YAgO2 (P6_3/mmc) / HSEsol / static dielectric constant 9.3
orthorhombic ZnSiN2 (Pna2_1) / r2SCAN / static dielectric constant 9.3
ordered Ge0.25Si0.75O2 (P3_221) / r2SCAN / static dielectric constant 4.8
Ba5W2N7 (P-1) / r2SCAN / static dielectric constant 17.0
BiZn2VO6 (Pnma) / r2SCAN / static dielectric constant 14.8
ZnInAsTe (R3m) / HSEsol / static dielectric constant 12.1
thortveitite-type Cd2V2O7 / HSE06 / static dielectric constant 12.4
chalcopyrite ZnGeP2 (I-42d) / r2SCANh / static dielectric constant 11.4; vs measured: static permittivity 11.48 (chalcopyrite)
LiAlSi2O6 (C2/c) / HSE06 / static dielectric constant 10.2; vs measured: static permittivity 6.4 (spodumene, ceramic, at 1 MHz)
C-type GaP3O9 / r2SCAN / static dielectric constant 6.0
Sr2Sb2O7 (Imma) / r2SCAN / static dielectric constant 13.4
murdochite-type Ni6MnO8 / r2SCAN+U, with HSE06's ε∞ / static dielectric constant 10.6
Na3Sr2SbO6 (C2/m) / PBE0 / static dielectric constant 10.1
Cd2InMo3Se8 (R-3m) / r2SCAN, with PBEsol+U's ε∞ / static dielectric constant 13.6
Rb2TiCl4F2 (C2/m) / r2SCANh / static dielectric constant 5.9
CaTm2O4 (Pnma) / HSE06 / static dielectric constant 28.8
RbGdW2O8 (C2/c) / r2SCAN+U, with HSE06's ε∞ / static dielectric constant 12.8
ordered Mg0.5Zn0.5S (P-4m2) / r2SCANh / static dielectric constant 7.3
dolomite-type BaTi(BO3)2 / r2SCANh / static dielectric constant 16.0; vs measured: static permittivity 11.5 (ceramic, at microwave frequency)
CdZnGe2P4 (I-4) / r2SCANh / static dielectric constant 11.9
Cs2Mg3Te4 (Ibam) / r2SCANh / static dielectric constant 8.3
CaCdF4 (I4_1/amd) / r2SCAN+rVV10 / static dielectric constant 7.3
Dy2Mo3O12 (P-421m) / r2SCANh / static dielectric constant 7.9
NbO(PO4) (P4/nmm) / HSE06 / static dielectric constant 10.0